Simulation summary

LAK on r²SCAN geometries run on amorphous Ga-Zn oxide (Ga:Zn = 1:5), Zn atom (bonded to 4 O; 3.12 Å from the defect) at an O vacancy (charge 0; the missing O was bonded to 1 Ga and 3 Zn; nearest metals Ga at 1.5 Å, Zn at 1.6 Å, Zn at 2.7 Å, Zn at 2.8 Å and Zn at 3.1 Å) (remark: such values missed their lab check; a learned potential made the glass) finished: ⁶⁷Zn quadrupolar coupling constant C_Q = 19.1 MHz
DD-PBE0 on HSE06 geometries run on ordered Hf0.5Zr0.5O2 (Pc), defect pair of an Al substitutional on Zr and a La substitutional on Hf, polar orthorhombic phase, Hf and Zr in alternate (001) planes, charge -1, spin 1/2, about C1 symmetry, nucleus: O with 2 Hf at 2.04 to 2.14 Å and 1 Zr at 2.16 Å, 4.6 Å from the atom with the most spin (remark: this charge is never the stable one) finished: ¹⁷O isotropic hyperfine coupling constant = -4.48 MHz, ¹⁷O anisotropic HFCC A_aniso (A∥ = A_iso + 2A_aniso) = -4.98 MHz, eQV_zz/h at the ¹⁷O nucleus = 1.52 MHz, net unpaired spin inside the atomic Voronoi polyhedron = 0.028 electrons
TASK on r²SCAN geometries run on crystalline GaP (F-43m) containing 6.25 S_P impurities per hundred P sites (1.5×10²¹ cm⁻³), periodically repeated neutral dopants, lattice constants fixed at the undoped r2SCAN values, no SOC (remark: not checked against measurements; the sampled k-points may miss some valleys) finished: Fermi level referenced to the CBM in the charged, jellium-compensated undoped cell with as many conduction electrons = 0.330 eV
r²SCAN+rVV10//rev-vdW-DF2 run on TiBr4(ads) on Al3Ti(110) (Al-term., 3.6 CH3CH(CH2)CH3/nm² preadsorbed), slab area 1.4 × 10⁻¹⁴ cm² per cell (remark: the same calculation in rev-vdW-DF2 missed its lab check on clean surfaces; the program warned about an electronic state; an adsorbed state may be short-lived; may include the slab's own magnetism; it binds differently on the clean surface) finished: shift in adsorption energy vs. the clean surface (positive if weaker) = 1.80 eV
HSE06 run on vacant O site near the junction of HfO2 with the (001) surface of Ge, 1.1 Å into the amorphous HfO2 from interface 2, the lower (001) face of Ge against HfO2, at a site bonded to 1 Ge + 1 Hf (remark: one site in one model; this method missed its lab check) finished: 73Ge isotropic hyperfine interaction at the main spin-bearing atom, charge state -1 = -5.7 MHz
DD-r²SCAN run on MgO (Fm-3m), B on Mg's site next to Ti on Mg's site, in its lowest form at each charge (remark: not checked against measurements) finished: relaxation volume for q = +1, E_F at the VBM = 6.7 Å^3, Ω_rel for q = +1 with E_F at the conduction-band minimum = 17.1 Å^3
rev-vdW-DF2 run on single Ag_Si substitution in the top atomic plane of the Si-terminated (10-11) surface of hexagonal MoSi2 finished: vertical offset of Ag above the highest atoms of the clean substrate = 0.39 Å, Ag displacement from the ideal lattice site = 0.42 Å, shortest Ag–Si distance = 2.56 Å, shortest Ag–Mo distance = 2.81 Å, net Bader charge of Ag = -0.09 e, maximum atomic displacement d_max in the host = 0.23 Å
r²SCAN run on B2Ti (P6/mmm), N at a vacancy trap on the Ti sublattice, N coordinated by 2 B, vacancy formation energy included, N from NH3 releasing H2, removed Ti referenced to elemental Ti (remark: not checked against measurements) finished: dissolution energy neglecting zero-point vibrations = 8.98 eV, heat of solution with zero-point correction = 8.55 eV
r²SCAN+rVV10 run on amorphous SnO2, one triplet O2 molecule, at one cell's bottleneck, in a ring of 6 Sn and 6 O atoms, centred 1.28 Å from the nearest atom of the undisturbed glass, closest contact O to O 2.15 Å, at the transition state (remark: a learned potential made the glass; bonds of the glass change; the search can miss sites where the gas takes an electron or reacts; a lower path may be missing; the top is approximate, as no saddle converged) finished: net charge of the molecule from Bader analysis = -0.26 e, proportion of the isolated molecule's spin that remains localised on it = 0.82, intramolecular bond length = 1.250 Å, max. atomic displ. (host atoms) = 1.29 Å, deformation energy of the glass = 2.79 eV
LDA run on layered hexagonal (held flat) AlN with Be on 25% of the cation sites and Sn on 25% of the cation sites, stress-free, one quasi-random Al24Be12Sn12N48 cell (remark: not checked against measurements) finished: energy relative to the wurtzite-type (B4) structure = 287.0 meV per formula unit
HSE06-D3(BJ)//r²SCAN+rVV10 run on (10-10)-oriented β-Si3N4 covered by NH2 and NH species at respective areal densities of 4.5 and 4.5 per nm², etch step (*N)2SiF2 + HCl(g) → (*N)SiClF2 + *NH (HCl breaking the Si-N back bond; once the site has reacted with 1 HF), simulation box with 1.32 nm² in-plane area (remark: r2SCAN+rVV10 missed its lab check on barriers; a higher saddle may lie on the way; the saddle covers only a later part of the step; the saddle covers only part of the step) finished: E_a,rev = 1.67 eV
rev-vdW-DF2 + harmonic transition-state theory run on inward migration of atomic fluorine at the (111) surface of molybdenum, F coverage 5.8 nm⁻² (3 per cell), least strongly bound atom, lowest-energy subsurface site at depth ≤ 2.15 Å → lowest-energy site at depth 2.15–4.3 Å, others stay on the surface (remark: not checked against measurements) finished: rate constant at 200 °C expressed as log₁₀(k/s⁻¹) = 8.4, rate constant at 300 °C expressed as log₁₀(k/s⁻¹) = 9.2, rate constant at 400 °C expressed as log₁₀(k/s⁻¹) = 9.7
DD-PBE0 on HSE06 geometries run on 4H-SiC (P63mc), P on C's site next to Ti on Si's site, 4H polytype, charge 0, spin 1/2, on the quasi-cubic site of C and the quasi-cubic site of Si, about Cs symmetry, nucleus: P with 3 Si at 2.15 to 2.16 Å and 1 Ti at 2.36 Å, part of the defect, 2.36 Å from the atom with the most spin (remark: not fully relaxed; the isotropic part lacks core polarization) finished: isotropic component of the phosphorus-31 hyperfine tensor = -59.6 MHz, anisotropic part of the ³¹P hyperfine tensor, (A∥ − a_iso)/2 = 0.65 MHz
r²SCAN+rVV10 run on La2O3(0001) (hexagonal, hydroxylated, 10.0 OH/nm²), O atom (in C8H20N2OTa; bonded to H and Ta; accepting an H bond from O) of the adsorbed product of the step O-Ta(NtBu)(NEt2)2* + H2O → O-Ta(NtBu)(NEt2)(OH)* + HNEt2 (earlier: Ta(NtBu)(NEt2)3 binds at O-H and loses NEt2 as HNEt2), at a coverage of 0.83/nm² (remark: one of several forms of this termination; the surface is metastable, as it has a lower form; the product may have lower forms) finished: d_O-H = 0.96 Å, d_O-Ta = 2.02 Å, H-bond distance as acceptor, measured to the H on the donor O = 2.14 Å, vertical position with respect to the top non-H surface atom prior to adsorption = 1.8 Å
r²SCAN on r²SCAN+rVV10 geometries run on amorphous Ta2O5 with 4.7 OH per nm², C atom (in C2H3O2; bonded to 2 O and C) of reacted acetic acid (split into C2H3O2 (on Ta) and H (on O)), coverage 0.79 per nm² (remark: one small patch, and a learned potential made the glass; the surface is metastable, as it has a lower form; other products may be lower) finished: ground-state Bader charge of C = 1.66 e, net Bader charge of the core-ionized carbon atom, core-hole charge included = 0.52 e, Bader electron gain ΔN of the adsorbate in response to core ionization (overestimates the transferred charge) = 0.23
r²SCAN+rVV10 run on O3 adsorbed on the clean m-WO3(001) surface, associative (non-dissociative) adsorption at 0.92 nm⁻² finished: ΔE_ads (negative means binding) = -0.69 eV
ωB97M-V//ωB97X-D3(BJ) run on gas-phase dissociation ZrH(iPr)3⁻ (rearranged) → ZrH(iPr)2⁻ (rearranged) + iPr (remark: not checked against measurements; a ground state's spin is unsure) finished: ΔE of dissociation at 0 K = 2.73 eV
r²SCAN-D4//ωB97X-D3(BJ) run on intermediate of the gas-phase ligand exchange Hf(CH3O)4 + SiH3N(CH3)2 → Hf(N(CH3)2)(CH3O)3 + SiH3OCH3, spin singlet, original and newly formed bonds coexisting (remark: not checked against measurements) finished: 298 K enthalpy referenced to the isolated reactants = -52.1 kJ/mol
r²SCAN+rVV10 run on amorphous HfO2 surface with 6.7 OH groups per nm², band of the O-H stretch of hydrogen-bonded OH bonded to two Hf (the lower in wavenumber of 2 such; one mode per cell) at the reacting site after the step O-HfCl3* + H2O → O-HfCl2(OH)* + HCl (earlier: HfCl4 binds at O-H and loses Cl as HCl), computational cell 1.2 nm² in area (remark: one small patch, and a learned potential made the glass; the product may have lower forms) finished: mean bond distance of the stretching bonds = 1.024 Å, Cartesian IFC between the bonded atoms in the bond direction = 23.6 eV/Å², hydrogen-to-oxygen distance in the hydrogen bond = 1.45 Å
HSE06 on r²SCAN geometries run on amorphous Ga-Zn-O with Ga:Zn = 1:1, O atom (bonded to 1 Ga and 3 Zn at 1.82 to 2.11 Å), defect-free, melt-quenched sample 5 (remark: such values missed their lab check; a learned potential made the glass) finished: ¹⁷O C_Q = -2.66 MHz
binary-encounter-Bethe (BEB) theory on Hartree-Fock orbitals with an ωB97M-V threshold run on gaseous CFBrI2, name: bromofluorodiiodomethane (remark: this method missed its lab check) finished: maximum total electron ionization cross section σ_max = 15.8 Å²
RPBE//rev-vdW-DF2 run on the reaction Rh(acac)(cod)* + O* → Rh(cyclo[CCH2CH2CHCHCH2CH2CH])(acac)* + OH* on Rh(211), acac: acetylacetonate, cod: 1,5-cyclooctadiene (remark: this method puts whole depositions too far uphill; an adsorbate's ring lies on the surface, and has nearly left its metal) finished: reaction energy with each species adsorbed separately = -0.44 eV
r²SCAN with a full core hole run on amorphous In-Zn-O with In:Zn = 1:1, O atom (of a hydroxyl; neighbours Zn at 1.90 Å (which has 4 O), Zn at 2.03 Å (4 O), In at 2.35 Å (5 O); H at 1.002 Å; 1.0 Å from the defect) at interstitial H (charge +1; as a hydroxyl; nearest metals Zn at 2.5 Å, Zn at 2.5 Å, In at 2.7 Å, In at 3.0 Å and In at 3.0 Å), spectral broadening 1 eV, measured ZnO peak used as the energy calibration standard (remark: such values missed their lab check; a learned potential made the glass) finished: O K-edge onset energy (σ = 0.25 Mb) = 533.59 eV, centroid energy of the O K-edge absorption spectrum between 528 and 548 eV = 539.53 eV, 1st peak energy in O K-XANES (of 2 peaks) = 535.9 eV, O K-edge absorption peak energy (2nd of 2 peaks) = 538.5 eV
rev-vdW-DF2 run on unmodified NiAl (110) surface, ordered monolayer of the alcohol C18H38O (R-OH → RO* + ½ H2, R = octadecyl), grafting density 3.46 molecules/nm², 2 per simulation cell finished: number of tail bonds in the gauche conformation = 0 per cell, mean number of adsorbate–substrate bonds = 2.5 per molecule, average length of the bonds between the molecule's oxygen and surface aluminum = 1.96 Å, length of the bond between the molecule's oxygen atom and the surface nickel atom = 2.22 Å
r²SCAN+rVV10 run on Cd-substituted ZnS in the zinc blende structure, with a Cd cation site fraction of 16.7%, fully relaxed Zn40Cd8S48 supercell, one special quasi-random structure finished: effective coordination number of zinc = 4.0, mean bond distance of Zn to its bonded neighbours = 2.332 Å, effective coordination number of cadmium = 4.0, mean bond distance of Cd to its bonded neighbours = 2.504 Å, effective coordination number of sulfur = 3.9, mean bond distance of S to its bonded neighbours = 2.352 Å
optB86b-vdW on r²SCAN geometries run on HfC (Fm-3m), Ru migration by the vacancy mechanism, on Hf's site, paired with a vacancy of Hf, rich limits set by the pure elements or spontaneous vacancies, ignoring other compounds (remark: the same calculation in r2SCAN missed its lab check; a lower path may be missing; diffusion in real samples may be far faster) finished: Hf-rich activation energy for diffusion via equilibrium vacancies = 11.57 eV, C-rich activation energy for diffusion via equilibrium vacancies = 10.15 eV
ωB97X-D3(BJ) run on the gas-phase ligand exchange NiCl2 + SiH2Cl2 → NiHCl + SiHCl3 finished: S(TS) − S(reactants) at 298 K and 1 bar, triplet path, step 2 of 2, reactants at infinite separation = -153.9 J/(mol K), zero-point energy contribution to the TS enthalpy, step 2 of 2, triplet path, relative to isolated reactants = -0.2 kJ/mol
HSE06 ΔSCF on r²SCAN geometries run on In-Ga-Zn oxide (amorphous, 10:1:1 metal atomic ratio), metal atom (of those within 4 Å) whose 1s level changes most at an O vacancy (charge +2) (remark: not checked against measurements; a learned potential made the glass; without the cell's charged background, about 0.2 eV higher per unit of positive charge; some sites aren't minima in HSE06; some sites include a lasting rearrangement of the glass) finished: site-averaged In 3d CLS (26 In sites, site BE minus mean In BE in the defect-free film) = 0.38 eV, ΔE_B(In 3d) relative to the In average in the defect-free film (minimum of 26 In sites) = -0.22 eV, In 3d BE shift vs. the defect-free film's In mean (highest of 26 sites occupied by In) = 0.98 eV, In 3d BE shift vs. the defect-free film's In mean (average of the 5 sites with 4 O as bonded neighbors) = 0.62 eV, In 3d BE shift vs. the defect-free film's In mean (average of the 19 sites with 5 O as bonded neighbors) = 0.32 eV, site-averaged Zn 2p CLS (5 Zn sites, site BE minus mean Zn BE in the defect-free film) = 0.40 eV
GGA-PBEsol run on antipolar orthorhombic (Pbca) Hf0.5Zr0.5O2 doped with 12.5 cat.% Ti, in-plane lattice fixed to the polar phase's (001) plane at +2% biaxial strain, most stable orientation of this phase, one Hf14Zr14Ti4O64 special quasirandom structure (remark: not checked against measurements) finished: energy difference from the polar Pca2_1 film, E − E_film(Pca2_1) = -5.2 meV per formula unit
r²SCAN run on AsGa (F-43m), iron on the gallium sublattice at the Ga core of an undissociated 60° perfect dislocation, Burgers vector 1/2⟨110⟩, line along ⟨110⟩, glide plane (111), core structure: glide set, with a 5/7 ring and a single period, one defect per 16.0 Å of line (remark: not checked against measurements) finished: (0/-1) transition level above the bulk valence band maximum for the defect in bulk material = 0.48 eV
HSE06-D3(BJ) on r²SCAN+rVV10 geometries run on bilayer MoSSe in AbA/AbA stacking with the S planes facing (bottom layer Se-Mo-S, top layer S-Mo-Se, read upward), biaxial strain of +4%, stacking sequence read from the bottom up, capital letters denote anions (remark: not checked against measurements; sensitive to the layer spacing, which this method didn't relax) finished: energy relative to AbA BcB stacking = 137.28 meV per unit cell
r²SCAN run on amorphous In-Ga-Zn oxide (In:Ga:Zn = 2:1:3), In atom (bonded to 6 O; 3.65 Å from the defect) at an O vacancy (charge 0; the missing O was bonded to 2 In and 2 Zn; nearest metals Zn at 1.4 Å, In at 1.8 Å, Zn at 1.9 Å, In at 2.5 Å and In at 3.5 Å) (remark: such values missed their lab check, which had only other elements; a learned potential made the glass) finished: C_Q(¹¹⁵In) = 150 MHz, η_Q = 0.46